First-principles data

We ran DFT-HSE06 on a nearest-neighbor Cu_i–Sn_Hf pair in monoclinic HfO2 (space group P21/c, #14) (charge +2, spin 1/2, about C1 symmetry, nucleus: Hf with 7 O at 2.05 to 2.21 Å, 2.96 Å from the atom with the most spin) (remark: hardly checked against measurements for such a metal; the isotropic part lacks core polarization) and found that its isotropic hyperfine coupling constant of ¹⁷⁷Hf is -3.68 MHz and its ¹⁷⁷Hf anisotropic hyperfine parameter b (A∥ = a + 2b) is 0.13 MHz.